Calculated properties

When a vacuum-separated Hf0.5Zr0.5O2 (101) slab containing 8 cation planes and constructed from the non-centrosymmetric orthorhombic structure (space group Pca2_1) (c-axis polarization, plane-by-plane Hf/Zr alternation, top and bottom each with 1 NH in place of O per 37 Å² cell) is calculated with one-shot HSE06 on r2SCAN+rVV10 orbitals and geometries (remark: this method missed its lab check; sensitive to the arrangement of H; the k-mesh can miss a band edge), the ionization energy (IE) from the bulk VBM at the face with positive polarization charge is 6.15 eV and the IE from the bulk valence band edge (P⁻ face) is 7.74 eV.

When a vacuum-separated ZrO2 (010) slab containing 2 cation planes and constructed from the non-centrosymmetric orthorhombic structure (space group Pca2_1) (polar axis along c, 2 H2O adsorbed on each surface per 27 Å² cell) is calculated with HSE06 on r2SCAN+rVV10 geometries (remark: not checked against measurements; sensitive to the arrangement of H; the k-mesh can miss a band edge), the mean ionization potential (IP) of the top and bottom surfaces is 8.07 eV, the EA (average of both surfaces) is 1.76 eV and the calculated band-gap energy (counting any surface states) is 6.32 eV.